Calculated properties

At the r2SCAN+rVV10 level, charge-compensated La-doped tetragonal ZrO2 (P42/nmc) with La on 12.5% of cation sites and vacancies on 3.12% of O sites (film constrained in plane to the (111) net of the polar phase, biaxially strained by -2%, own lowest-energy orientation, alloy modeled by one Zr28La4O62 SQS) (remark: this method missed its lab check; the tetragonal cell is distorted, and is tetragonal only on average) shows an energy relative to the antipolar Pbca film of -51.4 meV per formula unit.